[HSE06+D3] C8H16N2O8S2 (#2): calculated band gap E_g = 4.78 eV
[AM05] Hf2FeIr3 (Cmmm): total magnetic moment per atom = 0.44 μB per atom
[DFT-LDA] ScZrBi (I4/mmm): electronic DOS in a window of about ±0.2 eV centered on the Fermi energy = 1.098 states/eV per atom
[evGW@r2SCAN] PbSnSe2 (P21/m), on the lattice of PbSnS2 (remark: doubtful: the gap is so narrow that the bands may be crossed or inverted): calculated band gap E_g = 0.09 eV
[PBEsol+SOC] VCdBr4 (#12), moments aligned in the same direction: total magnetic moment per atom = 0.50 μB per atom
[r2SCAN meta-GGA] Sc3In2Al2N7 (#160): electron effective mass = 0.50 m₀
[r2SCAN+rVV10] MoS2 (#12): formation energy per atom = -0.89 eV atom⁻¹ [experimental value: MoS2 (P63/mmc): formation enthalpy = -276 kJ/mol]
[HSE06 hybrid DFT] γ-FeSi2, (111)-plane biaxial strain: +1.5%, cell clamped out of plane: calculated band gap E_g = 0.00 eV [experimental value: unstrained FeSi2 (β, Cmce): band gap = 0.87 eV (pseudo-direct, approximate)]